Calculated properties

Within r²SCAN, a neutral V_O center in Ba7 O24 Ta8 (I4/mmm) is found to have a change in total supercell magnetisation on introducing a vacancy of 0.00 Bohr magnetons.
Within r²SCAN, a neutral O vacancy in LuCuO2 (R-3m) is found to have a change in total supercell magnetisation on introducing a vacancy of 0.00 Bohr magnetons.
A neutral v_Cu center in Cu1 In2 Se4 V1 (C2) was studied in r²SCAN+rVV10, where its change in total supercell magnetisation on introducing a vacancy equals 0.00 Bohr magnetons.
A neutral Cd vacancy in Cd4ZnSe5 (R3m) was studied in r²SCAN+rVV10, where its change in total supercell magnetisation on introducing a vacancy equals 0.00 Bohr magnetons.